{"formula": "Rb3PbF7", "sg": "Cm", "xc": "r2SCAN+rVV10", "density [g/cm³]": 4.66, "energy above competing phases [meV/atom]": 24, "cohesive energy [eV/atom]": 3.77}
{"formula": "Na₂AlBS₄", "sg": "#5", "xc": "r2SCAN, of the electrons alone, at long wavelengths", "birefringence": 0.024, "refractive index": 2.069}